1. galenobismutite (PbBi2S4), wavelength: 193: HSE06 with independent particles, at long wavelengths long-wave refractive index by independent particles on HSE06's bands 3.45, long-wave birefringence by independent particles on HSE06's bands 0.145
2. Mn3TaO8 (P1), wavelength: 193: HSE06 with independent particles, at long wavelengths long-wave refractive index by independent particles on HSE06's bands 2.43, long-wave birefringence by independent particles on HSE06's bands 0.178
3. chromium trihydride (CrH3) (R-3c), wavelength: 193: HSE06 with independent particles, at long wavelengths long-wave refractive index by independent particles on HSE06's bands 2.30, long-wave birefringence by independent particles on HSE06's bands 0.034
4. CrTiNbO6 (P-421m), wavelength: 193: HSE06 with independent particles, at long wavelengths long-wave refractive index by independent particles on HSE06's bands 2.29, long-wave birefringence by independent particles on HSE06's bands 0.139